{"formula": "CdTe₂", "sg": "Pa-3, No. 205", "xc": "HSE06", "computed minimum direct energy gap [eV]": 1.30}
{"formula": "Be4Al2O7", "sg": "R3m", "xc": "HSE06", "computed minimum direct energy gap [eV]": 7.40}
{"formula": "Na₂PdC₄", "sg": "P2₁/c, No. 14", "xc": "HSE06", "computed minimum direct energy gap [eV]": 2.99, "ρ [g cm⁻³]": 3.12}
{"formula": "Cs₂FeO₄", "sg": "Pnma, No. 62", "xc": "r²SCAN+U", "computed minimum direct energy gap [eV]": 2.15, "computed band gap in the presence of spin-orbit coupling [eV]": 2.11}
{"formula": "SrMgZnP₂", "sg": "P3m1, No. 156", "xc": "HSE06", "computed minimum direct energy gap [eV]": 2.10}
{"formula": "V₂WO₈", "sg": "Cmm2, No. 35", "xc": "HSE06", "computed minimum direct energy gap [eV]": 2.95}
{"formula": "Lu₂SnS₅", "sg": "Imm2, No. 44", "xc": "HSE06", "computed minimum direct energy gap [eV]": 2.58}
{"formula": "Ba₂HgS₃", "sg": "Pnma, No. 62", "xc": "HSE06", "computed minimum direct energy gap [eV]": 2.32}